Relaxed structures from a DFT study of an ordered monolayer of the carboxylic acid C3H6O2 (R-COOH → RCOO* + ½ H2, R = ethyl) on bare Ag(111)

They can include metastable forms, forms that only their symmetry keeps from distorting, and reference structures, such as a clean host or a free molecule. Many lattices were held, and may come from another functional. Learned potentials proposed many of the starting structures, and made any amorphous part.

A slab (20 Ag, 6 C, 10 H and 4 O atoms), relaxed in rev-vdW-DF2 with the first 10 atoms held:
40
Lattice="-7.2064 2.4964 0 0 -4.9927 0 0 0 30" pbc="T T F"
Ag -2.882 -3.328 1
Ag 0 -3.328 1
Ag -4.324 -0.832 1
Ag -1.441 -0.832 1
Ag -5.765 1.664 1
Ag -1.441 -4.161 3.354
Ag -5.765 -1.664 3.354
Ag -2.883 -1.664 3.354
Ag 0 -1.664 3.354
Ag -4.324 0.832 3.354
Ag -4.334 -2.539 5.708
Ag -1.455 -2.517 5.739
Ag -5.784 -0.042 5.709
Ag -2.901 -0.034 5.707
Ag -0.028 -0.008 5.733
Ag -4.36 -0.905 8.014
Ag -5.797 1.627 7.987
Ag -2.918 -3.38 8.063
Ag -0.019 -3.347 8.126
Ag -1.479 -0.885 8.079
O -2.26 0.29 9.972
O -0.338 -2.401 10.201
O -4.164 -0.917 10.236
O -5.867 1.632 10.169
C -3.212 -0.217 10.684
C -6.751 0.93 10.755
H -2.206 -2.985 11.914
H -3.974 -2.892 11.971
H -0.356 -4.295 12.098
C -3.175 0.09 12.169
H -5.824 -1.944 12.347
C -6.864 1.141 12.26
C -3.099 -3.394 12.408
C -6.794 -2.371 12.635
H -0.584 -1.828 12.615
H -4.061 -0.359 12.641
H -2.287 -0.408 12.591
H -6.029 0.585 12.723
H -3.055 -3.17 13.486
H -6.939 -2.237 13.72

A slab (20 Ag, 6 C, 10 H and 4 O atoms), relaxed in rev-vdW-DF2 with the first 10 atoms held:
40
Lattice="-7.2064 2.4964 0 0 -4.9927 0 0 0 30" pbc="T T F"
Ag -2.882 -3.328 1
Ag 0 -3.328 1
Ag -4.324 -0.832 1
Ag -1.441 -0.832 1
Ag -5.765 1.664 1
Ag -1.441 -4.161 3.354
Ag -5.765 -1.664 3.354
Ag -2.883 -1.664 3.354
Ag 0 -1.664 3.354
Ag -4.324 0.832 3.354
Ag -4.334 -2.528 5.74
Ag -1.46 -2.53 5.705
Ag -5.771 -0.032 5.699
Ag -2.903 -0.025 5.737
Ag -0.013 -0.047 5.717
Ag -0.013 -3.376 8.014
Ag -1.437 -0.874 8.039
Ag -2.867 -3.36 8.087
Ag -4.347 -0.846 8.065
Ag -5.767 1.629 8.06
O -5.044 -0.876 10.181
O -1.918 -0.928 10.161
O -6.131 1.121 10.182
O -2.864 -2.999 10.266
C -5.731 0.046 10.735
C -2.485 -1.894 10.771
H -0.838 -3.718 11.625
H -6.659 -2.295 11.785
C -7.134 -1.404 12.215
C -6.168 -0.212 12.169
C -2.698 -1.667 12.262
H -3.153 -0.669 12.343
H -4.505 -2.845 12.453
H -6.63 0.699 12.572
H -1.697 -1.576 12.717
H -5.272 -0.435 12.768
H -3.028 -3.7 12.95
C -3.538 -2.726 12.96
H -0.227 -4.109 13.255
H -3.721 -2.446 14.01

A slab (20 Ag, 6 C, 10 H and 4 O atoms), relaxed in rev-vdW-DF2 with the first 10 atoms held:
40
Lattice="-7.2064 2.4964 0 0 -4.9927 0 0 0 30" pbc="T T F"
Ag -2.882 -3.328 1
Ag 0 -3.328 1
Ag -4.324 -0.832 1
Ag -1.441 -0.832 1
Ag -5.765 1.664 1
Ag -1.441 -4.161 3.354
Ag -5.765 -1.664 3.354
Ag -2.883 -1.664 3.354
Ag 0 -1.664 3.354
Ag -4.324 0.832 3.354
Ag -4.346 -2.522 5.704
Ag -1.454 -2.52 5.728
Ag -5.781 -0.044 5.729
Ag -2.903 -0.025 5.736
Ag -0.027 -0.015 5.703
Ag -2.944 -3.337 8.037
Ag -5.78 1.624 8.007
Ag -0.049 -3.342 8.084
Ag -4.369 -0.861 8.083
Ag -1.485 -0.816 8.052
O -0.074 -0.895 9.882
O -2.831 -2.997 10.202
O -3.761 -0.921 10.23
O -6.939 -1.19 10.3
C -6.916 -2.401 10.638
C -3.12 -1.887 10.757
H -5.379 1.726 11.764
H -2.099 0.374 12.024
C -6.356 2.196 11.993
H -1.624 -2.163 12.217
C -2.635 -1.725 12.194
H -6.975 1.38 12.395
H -5.62 -0.83 12.52
C -2.641 -0.293 12.71
H -3.261 -2.383 12.824
H -3.667 0.099 12.785
C -6.202 -1.643 12.974
H -7.184 -1.235 13.261
H -2.178 -0.24 13.709
H -5.692 -1.978 13.892

A slab (12 Ag, 3 C, 5 H and 2 O atoms), relaxed in rev-vdW-DF2 with the first 6 atoms held:
22
Lattice="-4.3238 2.4964 0 0 -4.9927 0 0 0 30" pbc="T T F"
Ag 0 -3.328 1
Ag -1.441 -0.832 1
Ag -2.882 1.664 1
Ag -2.883 -1.664 3.354
Ag 0 -1.664 3.354
Ag -1.441 0.832 3.354
Ag -0.009 -4.981 5.743
Ag -1.43 -2.489 5.716
Ag -2.882 -0.009 5.742
Ag -2.866 -3.316 8.032
Ag -4.298 -0.809 8.095
Ag -1.412 -0.815 8.085
O -0.502 -3.251 10.246
O -1.636 -1.272 10.237
C -1.194 -2.331 10.795
H -3.716 -2.745 11.735
H -2.823 0.693 11.76
C -1.603 -2.559 12.241
C -2.936 1.67 12.258
H -0.817 -3.14 12.746
H -1.71 -1.582 12.738
H -3.268 1.497 13.294

A slab (12 Ag, 3 C, 5 H and 2 O atoms), relaxed in rev-vdW-DF2 with the first 6 atoms held:
22
Lattice="-4.3238 2.4964 0 0 -4.9927 0 0 0 30" pbc="T T F"
Ag 0 -3.328 1
Ag -1.441 -0.832 1
Ag -2.882 1.664 1
Ag -2.883 -1.664 3.354
Ag 0 -1.664 3.354
Ag -1.441 0.832 3.354
Ag -0.003 -4.981 5.744
Ag -1.427 -2.489 5.716
Ag -2.874 -0.009 5.744
Ag -2.86 -3.319 8.033
Ag -4.291 -0.811 8.092
Ag -1.402 -0.819 8.089
O -0.507 -3.28 10.24
O -1.651 -1.308 10.235
C -1.206 -2.366 10.79
H -3.732 -2.796 11.723
H -2.83 0.647 11.725
C -1.621 -2.603 12.233
C -2.949 1.616 12.237
H -0.833 -3.181 12.739
H -1.738 -1.629 12.733
H -3.279 1.425 13.271

A slab (12 Ag, 3 C, 5 H and 2 O atoms), relaxed in rev-vdW-DF2 with the first 6 atoms held:
22
Lattice="-4.3238 2.4964 0 0 -4.9927 0 0 0 30" pbc="T T F"
Ag 0 -3.328 1
Ag -1.441 -0.832 1
Ag -2.882 1.664 1
Ag -2.883 -1.664 3.354
Ag 0 -1.664 3.354
Ag -1.441 0.832 3.354
Ag -2.88 0.013 5.724
Ag -0.007 -0.001 5.732
Ag -1.428 -2.503 5.752
Ag -2.883 -3.323 8.06
Ag -4.322 -0.813 8.099
Ag -1.408 -0.807 8.064
O -2.764 -0.848 9.997
O -3.213 -3.051 10.288
C -2.865 -1.91 10.717
H -0.328 -1.993 11.789
H -1.167 -3.544 12.079
C -2.473 -1.807 12.181
C -1.111 -2.487 12.387
H -2.435 -0.747 12.47
H -3.245 -2.315 12.782
H -0.816 -2.449 13.448

A slab (28 Ag, 6 C, 10 H and 4 O atoms), relaxed in rev-vdW-DF2 with the first 14 atoms held:
48
Lattice="-10.089 -2.4964 0 0 -4.9927 0 0 0 30" pbc="T T F"
Ag -7.206 -5.825 1
Ag -4.324 -5.825 1
Ag -8.648 -3.328 1
Ag -5.765 -3.328 1
Ag -2.882 -3.328 1
Ag 0 -3.328 1
Ag -1.441 -0.832 1
Ag -8.648 -6.657 3.354
Ag -7.206 -4.161 3.354
Ag -4.324 -4.161 3.354
Ag -1.441 -4.161 3.354
Ag -5.765 -1.664 3.354
Ag -2.883 -1.664 3.354
Ag 0 -1.664 3.354
Ag -8.673 -4.996 5.735
Ag -5.798 -5.005 5.736
Ag -2.917 -5.008 5.699
Ag -7.233 -2.507 5.737
Ag -4.354 -2.5 5.73
Ag -1.47 -2.549 5.743
Ag -0.023 -0.015 5.703
Ag -1.473 -0.898 8.024
Ag -4.334 -5.856 8.063
Ag -7.233 -5.788 8.072
Ag -8.707 -3.36 8.069
Ag -2.894 -3.362 8.103
Ag -0.051 -3.364 8.107
Ag -5.804 -3.295 8.067
O -9.336 -7.116 10.025
O -3.682 -4.618 10.017
O -7.418 -5.935 10.309
O -5.596 -3.431 10.299
C -8.373 -6.641 10.744
C -4.643 -4.14 10.736
H -7.904 -4.07 12.017
H -5.134 -1.561 12.009
H -9.656 -3.752 12.065
H -3.379 -1.26 12.064
C -8.419 -6.963 12.228
C -4.598 -4.458 12.22
C -4.349 -5.944 12.482
C -8.684 -3.453 12.488
H -7.471 -6.636 12.681
H -9.227 -6.348 12.664
H -5.542 -4.121 12.673
H -3.783 -3.852 12.654
H -8.694 -3.659 13.57
H -4.346 -1.156 13.564

A slab (28 Ag, 6 C, 10 H and 4 O atoms), relaxed in rev-vdW-DF2 with the first 14 atoms held:
48
Lattice="-10.089 -2.4964 0 0 -4.9927 0 0 0 30" pbc="T T F"
Ag -7.206 -5.825 1
Ag -4.324 -5.825 1
Ag -8.648 -3.328 1
Ag -5.765 -3.328 1
Ag -2.882 -3.328 1
Ag 0 -3.328 1
Ag -1.441 -0.832 1
Ag -8.648 -6.657 3.354
Ag -7.206 -4.161 3.354
Ag -4.324 -4.161 3.354
Ag -1.441 -4.161 3.354
Ag -5.765 -1.664 3.354
Ag -2.883 -1.664 3.354
Ag 0 -1.664 3.354
Ag -8.673 -5.002 5.736
Ag -5.791 -4.995 5.725
Ag -2.918 -5.036 5.735
Ag -0.019 -4.989 5.743
Ag -7.238 -2.509 5.742
Ag -4.355 -2.508 5.702
Ag -1.459 -2.511 5.699
Ag -2.911 -3.392 8.023
Ag -4.334 -5.863 8.117
Ag -7.236 -5.795 8.051
Ag -5.77 -3.363 8.066
Ag -0.045 -3.35 8.088
Ag -8.669 -3.308 8.086
Ag -1.502 -0.868 8.067
O -5.107 -2.128 10.037
O -0.657 -2.29 10.057
O -6.951 -5.816 10.274
O -9.007 -3.339 10.311
C -6.085 -1.629 10.721
C -9.994 -4 10.75
H -1.518 -4.521 11.726
H -2.446 -1.053 11.744
H -6.492 -3.163 12.083
C -6.204 -2.098 12.16
C -0.324 -1.3 12.197
C -1.635 -0.496 12.24
H -8.204 -6.331 12.503
H -5.196 -2.086 12.608
H -9.609 -3.271 12.731
H -0.471 -2.289 12.661
C -7.219 -6.314 12.991
H -6.92 -5.261 13.103
H -1.935 -5.291 13.281
H -7.311 -6.752 13.997

A slab (28 Ag, 6 C, 10 H and 4 O atoms), relaxed in rev-vdW-DF2 with the first 14 atoms held:
48
Lattice="-5.7651 -4.9927 0 1.4413 -7.4891 0 0 0 30" pbc="T T F"
Ag -4.324 -10.818 1
Ag -2.882 -8.321 1
Ag 0 -8.321 1
Ag -4.324 -5.825 1
Ag -1.441 -5.825 1
Ag -2.882 -3.328 1
Ag 0 -3.328 1
Ag -4.324 -9.153 3.354
Ag -1.441 -9.153 3.354
Ag -2.883 -6.657 3.354
Ag 0 -6.657 3.354
Ag -4.324 -4.161 3.354
Ag -1.441 -4.161 3.354
Ag 0 -1.664 3.354
Ag -2.904 -9.962 5.717
Ag -4.351 -7.486 5.71
Ag -1.477 -7.491 5.71
Ag 1.41 -7.496 5.718
Ag -2.911 -4.965 5.715
Ag -0.026 -4.979 5.7
Ag -1.455 -2.491 5.729
Ag -4.366 -10.83 8.03
Ag -4.359 -5.798 8.034
Ag -1.472 -5.819 8.022
Ag -2.946 -8.324 8.075
Ag -0.029 -8.308 8.056
Ag -0.047 -3.375 8.07
Ag -2.924 -3.322 8.074
O -3.646 -7.06 9.982
O -1.855 -10.076 10.165
O -0.414 -8.314 10.249
O 0.196 -3.223 10.321
C -4.66 -7.422 10.7
C -1.234 -9.134 10.77
H -5.247 -4.786 11.429
H -3.507 -5.062 11.66
C -4.752 -6.807 12.088
C -4.503 -5.295 12.062
C -1.527 -8.996 12.258
H -1.638 -6.824 12.299
H -2.598 -9.223 12.394
H 0.026 -2.059 12.504
H -3.994 -7.302 12.719
C -1.149 -7.642 12.85
H -0.066 -7.47 12.791
H -2.427 -2.331 12.759
H -4.576 -4.877 13.079
H -1.452 -7.584 13.907
